{"formula": "Si", "sg": "Fd-3m", "case": "substitutional Ni on the Si site at a perfect 60° dislocation, Burgers vector 1/2⟨110⟩, line along ⟨110⟩, glide plane (111), core structure: glide set, with a 5/7 ring and its core atoms paired along the line, one defect per 15.4 Å of line", "xc": "r²SCAN", "Ni nearest-neighbour distance at the dislocation core (q = 0) [Å]": 2.21, "Löwdin atomic charge of Ni at the dislocation core (defect charge state 0) [e]": 0.49, "core-centre distance of the minimum-energy site, charge 0 [Å]": 2.6, "excess Voronoi volume, in the undecorated dislocation core, of the lowest-energy site for defect charge 0 [%]": -0.3}